Calculated properties

According to HSE06 (relaxed in HSE06), an O vacancy in amorphous InGaZnO4 of low density (5.24 g/cm³) (168-atom sample no. 7) (remark: a learned potential made the glass; not checked against measurements; corrected for the glass's own relaxation; a lower path may be missing) has a long-range migration barrier from the deepest site (charge +2) of 1.45 eV.